We ran r²SCAN on Sn6Fe6Lu (space group P6/mmm, No. 191) and found that its B_0 is 105 GPa.

We ran r2SCAN+rVV10 on KRbSe3 (space group Cmc2_1, No. 36) and found that its effective electron mass in the a direction is 0.27 m₀, its electron effective mass along the c axis is 0.54 m₀ and its electron effective mass along b is 5.7 m₀.

When Ag2MnGeTe4 (space group Pmn21) is calculated with r2SCAN+rVV10, the V_zz(Ag) is -3.37 ×10²¹ V/m², the η_Q(Ag) is 0.52, the V_zz(Mn) is 1.24 ×10²¹ V/m², the η_Q(Mn) is 0.23, the Mn quadrupolar coupling constant C_Q (absolute value) is 9.92 MHz and the highest nuclear quadrupole resonance frequency of manganese is 2.95 MHz.

We ran r2SCAN+rVV10 on CeRb3P2Se8 (space group P2_1/c, No. 14) and found that its average Bader volume of Rb is 29.3 Å³, its average Bader volume of Ce is 21.2 Å³, its average Bader volume of P is 14.6 Å³ and its average Bader volume of Se is 36.5 Å³.